* β-Si₃N₄(0001) surface terminated with 6.0 NH₂ and 6.0 NH per nm², band of the rock of CH3 bonded to N (mixed with the antisymmetric N-C stretch of CH3 bonded to N; the 4th highest in wavenumber of 4 such; one mode per cell) at the reacting site after the step N-H* + SiMe3(NMe2) → N-SiMe2(NMe2)* + CH4, supercell cross-section 1.5 nm²: r2SCAN+rVV10 (remark: not checked against measurements; the product may have lower forms) infrared intensity (per cell, field normal to the surface) 0.3 km/mol
* α-cristobalite SiO2(101) with 4.9 single silanols per nm², band of the Si-O stretch of O bonded to Hf and Si (mixed with the Hf-O stretch of O bonded to Hf and Si; one mode per cell) at the reacting site after the step O-HfI3* + H2S → O-HfI2(SH)* + HI (earlier: HfI4 binds at O-H and loses I as HI), 1.6 nm² cell: rev-vdW-DF2 (remark: the product may have lower forms) mean length of the stretching bonds 1.630 Å
* pre-reaction complex for the gas-phase abstraction reaction Ta(CH₃O)₅ + NH₂ → Ta(CH₃O)₄(HCHO) + NH₃, 2S+1 = 2: ωB97X-D3(BJ) net spin population on the first reactant's atoms 0.24
* SiH₃SiH₂ adsorbed on Si-terminated NbSi₂(101̄2) precovered with 6.5 Br per nm², cell cross-section 1.53 nm^2: RPBE//rev-vdW-DF2 (remark: the same calculation in rev-vdW-DF2 missed its lab check on clean surfaces; the surface itself rearranges; the layer rearranges into a higher form than its reference, and a lower one may exist; an adsorbed state may be short-lived; the clean surface was searched harder than the layer) change in adsorption energy from the clean surface (positive if weaker) 1.12 eV
* reactant complex of the gas-phase ligand exchange RhCl3 + Al(N(CH3)2)3 → Rh(N(CH3)2)Cl2 + Al(N(CH3)2)2Cl, calculated as a singlet: ωB97X-D3(BJ) Rh-Cl distance (bond that the reaction breaks) 2.26 Å, Rh-Cl Mayer bond order (bond that the reaction breaks) 0.94, Al-N distance (bond that the reaction breaks) 1.81 Å, Al-N Mayer bond order (bond that the reaction breaks) 1.06, Rh-N distance (bond that the reaction forms) 2.37 Å, Rh-N Mayer bond order (bond that the reaction forms) 0.25
* gaseous GeMe3(NHMe), name: trimethyl(methylamino)germane: binary-encounter-Bethe (BEB) theory on G0W0 levels//ωB97X-D3(BJ) (remark: not checked against measurements) electron energy at the peak of the ionization cross section 70 eV
* α-gallium nitride, nitrogen vacancy defect next to indium substituting for gallium, most favourable atomic arrangement for each defect charge: r2SCAN (remark: not checked against measurements) lowest principal value of the elastic dipole (positive if it expands the crystal) (charge +2, Fermi level at the valence band top) 9.1 eV, middle principal value of the elastic dipole (positive if it expands the crystal) (charge +2, Fermi level at the valence band top) 13.5 eV, highest principal value of the elastic dipole (positive if it expands the crystal) (charge +2, Fermi level at the valence band top) 16.6 eV
* wurtzite ZnO in P63mc, Ag on Zn's site, in its lowest form at each charge: HSEsol (remark: not checked against measurements) relaxation volume (charge +1, Fermi level at the valence band top) 7.5 Å³, relaxation volume (charge +1, Fermi level at the conduction band bottom) 9.8 Å³, slope of the formation energy with tensile biaxial strain in the (001) plane (charge +1, Fermi level at the valence band top) -129 meV/%, slope of the formation energy with tensile strain under uniaxial stress along [100] (charge +1, Fermi level at the valence band top, minimum over orientations) -70 meV/%, slope of the formation energy with tensile strain under uniaxial stress along [100] (charge +1, Fermi level at the valence band top, maximum over orientations) -18 meV/%
* AlSb (F-43m) at a substitutional Zn doping level of 5.4×10²⁰ cm⁻³ (Al-site dopant fraction x = 3.12%), ordered neutral dopants, lattice constants fixed at pristine r2SCAN+rVV10 values: r2SCAN (remark: not checked against measurements) change from spin-orbit coupling in the Fermi level's depth in the band (undoped host with as many holes in rigid bands) 0.132 eV
* addition WOCl₄(g) + H₂S(g) → W(OH)(SH)Cl₄(g): ωB97X-D3(BJ) Hirshfeld charge on the W in the product 0.58 e
* unsupported 6-cation-layer HfO₂ (010) slab cleaved from the antipolar Pbca phase, indexing cell: 10.0 × 5.2 × 5.0 Å, surface substitution: O → 2 F, count on each face: 2 per 50 Å² cell: r2SCAN+rVV10 (remark: not checked against measurements) mean cation Bader charge in cation layer 1 (counted from the surface, mean of both faces) 2.68 e, mean cation Bader charge in cation layer 2 (counted from the surface, mean of both faces) 2.66 e, mean cation Bader charge in cation layer 3 (counted from the surface, mean of both faces) 2.66 e
* bare TiN(100), ordered monolayer of the sulfonic acid C6H6O3S (R-SO3H → RSO3* + ½ H2, R = phenyl), 4.48 molecules per nm², 2 per cell: rev-vdW-DF2 (remark: not checked against measurements) reaction energy per molecule (from the uncoated surface and the gas, negative if favourable) -2.68 eV, reaction energy per area (from the uncoated surface and the gas, negative if favourable) -12.0 eV/nm², work function of the uncoated surface 3.18 eV
* diamond-cubic Ge in Fd-3m, Al on Ge's site next to N on Ge's site, at the measured lattice, charge 0, C3v symmetry, atom: the defect's N, with 1 Al and 3 Ge as neighbours: r2SCAN on-site force constant (stiffest axis, with all other atoms held) 11.1 eV/Å², on-site force constant (middle axis, with all other atoms held) 7.02 eV/Å², on-site force constant (softest axis, with all other atoms held) 6.96 eV/Å²
* MgZnO₂ (Pmc21) with 6.25% of the Mg sites occupied by Sb (1.3×10²¹ cm⁻³), ordered alloy, periodic neutral dopants, undoped r2SCAN lattice parameters, site sym. m, w/o SOC: TASK on r2SCAN geometries (remark: not checked against measurements; another form is close in energy, and other methods may prefer it) Fermi level above the conduction band edge (undoped host with as many electrons in rigid bands) 1.021 eV, density of states at the Fermi level (undoped host with as many electrons in rigid bands) 2.3e+21 per eV per cm³
* a-InGaZnO (In:Ga:Zn = 3:1:1), In atom (bonded to 5 O; to 6 O without the defect; 2.57 Å from the defect) at an O vacancy (charge 0; the missing O was bonded to 4 In; nearest metals In at 1.8 Å, In at 2.1 Å, In at 2.4 Å, In at 2.6 Å and In at 3.8 Å): r2SCAN (remark: not checked against measurements; a learned potential made the glass; with the core hole its sign may differ) initial-state In 1s binding-energy shift (relative to its element's mean in the defect-free film) 0.27 eV, initial-state In 1s binding-energy shift (relative to the same atom without the defect) 0.33 eV
* protonolysis reaction IrF₆ + (CH₃)₂NNH₂ → Ir(CH₃N(CH₃)NH)F₅ + HF in the gas phase: PW6B95-D3(BJ)//ωB97X-D3(BJ) (remark: the same calculation in ωB97M-V missed its lab check on activation energies; strong spin-orbit coupling is left out) activation enthalpy at 298 K (from separated reactants, doublet path) -7.1 kJ/mol
* platinum silicide (PtSi) in Pnma, structure type MnP, b < a < c, shear plane (010), shear direction [100], all other σij = 0: r2SCAN (remark: in r2SCAN the structure is unstable, or nearly so, even before it's strained) distance between the Pt-Si neighbours that the load stretches most (at 0% shear strain) 2.665 Å, distance between the Pt-Si neighbours that the load stretches most (at 1.4% shear strain) 2.689 Å, distance between the Pt-Si neighbours that the load stretches most (at 3.5% shear strain) 2.732 Å, distance between the Pt-Si neighbours that the load stretches most (at 7% shear strain) 2.818 Å, distance between the Pt-Si neighbours that the load stretches most (at 10.5% shear strain) 2.918 Å, distance between the Pt-Si neighbours that the load stretches most (at 14% shear strain) 3.026 Å
* WSe₂ monolayer, one impact of a neutral 25 eV Ar atom, perpendicular incidence, impact site 0.1 Å from the centre of the largest hollow among the top atoms, path missing one top Se by 1.81 Å and another top Se by 1.94 Å, slab temperature 0 K, at the time of peak projectile force: r2SCAN+rVV10 on r2SCAN geometries (remark: not checked against measurements; one trajectory, not a mean) potential energy (relative to the slab at rest and the projectile far away) 11.93 eV
* amorphous In-Ga oxide (In:Ga = 2:1), Ga atom (bonded to 5 O; 2.47 Å from the defect) at interstitial H (charge +1; as a hydroxyl; nearest metals Ga at 2.2 Å, Ga at 2.5 Å, In at 2.7 Å, In at 2.8 Å and Ga at 2.8 Å): LAK on r2SCAN geometries (remark: such values missed their lab check; a learned potential made the glass) quadrupole coupling C_Q of ⁷¹Ga 20.8 MHz
* Ta segregated at the Σ9 (114)[11̄0] symmetric tilt grain boundary in bcc W, W substitutional site, 3.6 Å off the boundary plane, 1 solute/0.85 nm²: r2SCAN (remark: this method missed its lab check) segregation energy from a substitutional site in bulk W (negative if bound) 0.13 eV
* Si(100)-(2×1), with one Cl on each dimer atom, recoil ejection of Si from the surface, kick along the outward normal to the Si atom, which has 4 Si-Si bonds to the surface and lies 3.15 Å below the highest atom, 1.18 nm² cell at 0 K, one trajectory after a recoil of 13.44 eV: r2SCAN molecular dynamics kinetic energy of the Si along the normal (at 5.71 fs) 11.87 eV, kinetic energy of the Si along the normal (at 12.03 fs) 8.99 eV, kinetic energy of the Si along the normal (at 17.96 fs) 7.29 eV, kinetic energy of the Si along the normal (at 25.81 fs) 5.50 eV, kinetic energy of the Si along the normal (at 34.89 fs) 3.65 eV, kinetic energy of the Si along the normal (at 45.49 fs) 2.35 eV
* formation of SiH₂Cl* and Cl* from SiH₂Cl₂* on the Ni/Si-terminated NiSi(111) slab with CO preadsorbed at a surface density of 8.6 nm⁻², cell cross-section 1.16 nm^2: RPBE//rev-vdW-DF2 (remark: not checked against measurements; the surface itself rearranges; the layer rearranges into a higher form than its reference, and a lower one may exist) reaction energy (each species adsorbed separately) 0.23 eV
* cubic yttrium oxide in Ia3̄, interstitial hydrogen next to hafnium substituting for yttrium, charge +1, spin 1/2, on the Y site with 6 O at a mean 2.28 Å, about C1 symmetry, nucleus: O with 4 Y at 2.24 to 2.33 Å and 1 H at 2.52 Å, 2.52 Å from the atom with the most spin: HSE06 (remark: this charge is never the stable one) isotropic ¹⁷O hyperfine coupling a -13.2 MHz, axial ¹⁷O hyperfine coupling b (A∥ = a + 2b) -8.76 MHz, quadrupole coupling eQVzz/h of ¹⁷O -1.07 MHz, field-gradient asymmetry η 0.44, net spin on the atom (in its Voronoi cell) 0.049 electrons, net s spin on the atom (in its PAW sphere) 0.002 electrons
* copper substituting for aluminum at the Σ7 (321)[1̄11] symmetric tilt grain boundary in CsCl-type RuAl, Al substitutional site, 1.5 Å off the boundary plane, 1 solute/1.00 nm²: r2SCAN (remark: not checked against measurements) segregation energy from a substitutional site in bulk RuAl (negative if bound) -0.39 eV
* reaction Ni(tmeda)Cl* + Al(CH3)3Cl* → Ni(tmeda)(CH3)Cl* + Al(CH3)2Cl* on Al/Ni-terminated NiAl(110), tmeda: tetramethylethylenediamine: harmonic transition-state theory on rev-vdW-DF2 (remark: this method missed its lab check on barriers; a bond is so stretched that an adsorbate may be little more than its pieces; only an estimate, as no saddle converged; further bonds break past the saddle) log10 of the backward rate constant in s⁻¹ (300 °C, per site at unit coverages) 5.8
* the aqueous cleavage of the Ge-Ge bond of Ge(OH)3-GeH3 (a cluster model of germanium) by acid hydrolysis with H3O⁺, 3 further explicit waters, etchant at 1 mol/L, an alternative to the lowest path found, direct path with no adduct: LC-ωPBE-D3(BJ)/SMD//B3LYP-D4 (remark: this method missed its lab check; probably too high, as the hydronium must stay beside the bond; ωB97M-V's barriers for Ge and SiGe are far above those from measured etch rates) Gibbs energy barrier at 25 °C (largest rise from the reactants or any minimum reached first) 222.4 kJ/mol
* clean In₀.₅Ga₀.₅As(110) surface, etch step Cl2(g) → Cl (on 1 As) + Cl (on 1 Ga) (Cl2 breaking its Cl-Cl bond), supercell cross-section 1.46 nm²: r2SCAN+rVV10 (remark: the alloy is an ordered stand-in; so low a frequency is only rough) lower bound on the transition state's imaginary frequency 73 cm-1
* hydroxylated rutile SnO₂(110) with 4.7 terminal OH and 4.7 bridging OH per nm², reaction O-H* + O-SnI3* → (O)2SnI2* + HI (later ligand exchange; following O-H* + SnI4 → O-SnI3* + HI; the grafted Sn is bonded to one O and one OH of the surface), periodic surface cell, 1.29 nm²: transition-state theory on r2SCAN+rVV10 (remark: this method missed its lab check on barriers; a lower path may exist; sensitive to the slab's thickness; the products lie above the transition state; the saddle may be that of another motion) log10 of the rate constant of crossing the barrier in s⁻¹ (100 °C) -1.2, log10 of the rate constant of crossing the barrier in s⁻¹ (200 °C) 1.9, log10 of the rate constant of crossing the barrier in s⁻¹ (300 °C) 3.8, log10 of the rate constant of crossing the barrier in s⁻¹ (400 °C) 5.2
* SiCl adlayer on the Si/Ti-terminated Ti₅Si₃(0001) surface, cell cross-section 1.44 nm^2: RPBE//rev-vdW-DF2 (remark: not checked against measurements) mean formation energy per adsorbate (8.3 per nm², against SiH4(g), HCl(g) and H2(g)) -0.73 eV, mean formation energy per adsorbate (10.4 per nm², against SiH4(g), HCl(g) and H2(g)) -0.47 eV
* clean Ru(0001), C atom (bonded to O and 2 C; one of 3 alike) of intact adsorbed Ru(acac)3, adsorbate coverage of 0.63 per nm²: PBEsol ΔSCF on r2SCAN+rVV10 geometries (remark: not checked against measurements; partly dissociated, with a bond stretched by over 18%) core-level C 1s binding-energy shift (relative to C bonded to 4 H in gaseous CH4, after adding the adsorbate-free surface's work function) 0.31 eV
* bare Mo(110), C atom (bonded to H and 2 C, and to 2 Mo of the surface; C-C 1.48 to 1.52 Å, C-surface Mo 2.24 to 2.61 Å) of intact adsorbed CoCp2, coverage 0.89 per nm²: r2SCAN ΔSCF on r2SCAN+rVV10 geometries (remark: its lab check passed, but had no case like this; partly dissociated, with a bond stretched by over 18%) core-level C 1s binding energy (from the Fermi level, calibrated to one measured line) 284.05 eV
* the reaction SiHN(CH3)2* → N(CH3)2* + SiH* on Co/Si-terminated CoSi2(110): harmonic transition-state theory on optB88-vdW//rev-vdW-DF2 (remark: the same calculation in rev-vdW-DF2 missed its lab check on barriers) log10 of the forward rate constant in s⁻¹ (200 °C) 6.2, log10 of the forward rate constant in s⁻¹ (300 °C) 7.2, log10 of the forward rate constant in s⁻¹ (400 °C) 8.0, log10 of the backward rate constant in s⁻¹ (300 °C, per site at unit coverages) 3.9